First-principles data

Within DFT-r2SCAN, a WTi(010) slab (Cmmm) (6.8 Å thick film) is found to have a DOS near E<sub>F</sub> (about ±0.2 eV) of 1.570 states/eV per atom.
Within DFT (LDA), Mo3AlC2 (P63/mmc) is found to have a DOS near E<sub>F</sub> (about ±0.4 eV) of 0.735 states/eV per atom.
a L12 Ir<sub>3</sub>Sc(111) slab (11.2 Å thick film) was studied in DFT-r2SCAN, where its work function φ equals 4.49 eV.
Within AM05, a CoFe<sub>2</sub>(010) slab (Fmmm) (7.9 Å thick film) (remark: doubtful: it includes the strain energy of another functional's geometry) is found to have a surface energy of 3.02 J/m2.
A neutral O interstitial in Ti2CN (R-3m) (28-atom cell) was studied in DFT-PBEsol, where its DOS near E<sub>F</sub> (about ±0.4 eV) equals 0.298 states/eV per atom.
The (010) surface of SnSiO4 (Cmmm) (13.0 Å film) was studied in DFT-PBE, where its conduction band minimum below the vacuum level equals 5.86 eV.
Within DFT-r2SCAN, a β-lithium aluminide(110) slab (Fd-3m) (11.2 Å thick film) is found to have a DOS near E<sub>F</sub> (about ±0.2 eV) of 0.227 states/eV per atom.
AlInZnO<sub>4</sub> (Imma) was studied in DFT-r2SCAN, where its electron effective mass m* equals 0.28 m₀.